First-principles data

PBEsol on HSE06 geometries run on β-trisilicon tetranitride, antimony substitutional on nitrogen, charge -3, spin 1/2, on the N site with 3 Si at a mean 1.74 Å, about C1 symmetry, nucleus: N with 3 Si at 1.71 to 1.82 Å, 4.61 Å from the atom with the most spin (remark: this charge is never the stable one) finished: ¹⁴N Fermi contact hyperfine constant = 10.4 MHz, dipolar hyperfine coupling T of ¹⁴N (A∥ = A_iso + 2T) = 1.03 MHz, e²Qq/h (¹⁴N) = -2.14 MHz, Voronoi spin population of the atom = 0.027 electrons
r2SCAN on HSE06 geometries run on wurtzite GaN in P63mc, interstitial N, charge +2, spin 1/2, about C1 symmetry, nucleus: N with 1 N at 1.18 Å and 2 Ga at 2.12 to 2.17 Å, part of the defect and with the most spin (remark: in a test radical the isotropic part was over 25% off the all-electron value) finished: ¹⁴N Fermi contact hyperfine constant = 30.2 MHz, dipolar hyperfine coupling T of ¹⁴N (A∥ = A_iso + 2T) = 31.1 MHz